{"compound": "trigonal ordered Cs0.5Rb0.5ZnP", "space_group": "No. 164", "method": "r2SCAN", "volume per atom [Å³/atom]": 27.2}
{"compound": "tetragonal Ge13C", "space_group": "No. 119", "system": "-2% (001) biaxial strain", "method": "HSE06", "volume per atom [Å³/atom]": 20.6}
{"compound": "Sn2Si3C4Ge", "space_group": "R3m", "method": "r2SCAN+SOC", "volume per atom [Å³/atom]": 14.5}
{"compound": "tetragonal B2CS", "space_group": "No. 122", "method": "WC", "volume per atom [Å³/atom]": 8.9}
{"compound": "rhombohedral ZrSn3S6Se2", "space_group": "No. 166", "method": "r2SCAN", "volume per atom [Å³/atom]": 24.7}
{"compound": "monoclinic ordered Ga0.6In0.4As0.8Sb0.2", "space_group": "No. 8", "method": "PBEsol", "volume per atom [Å³/atom]": 25.9}
{"compound": "AgPN2", "space_group": "I-42d", "system": "at 8 GPa", "method": "PBEsol", "volume per atom [Å³/atom]": 10.5}
{"compound": "cubic ordered Cd0.75Zn0.25O", "space_group": "No. 215", "system": "-0.5% (110) biaxial strain", "method": "HSE06", "volume per atom [Å³/atom]": 15.0}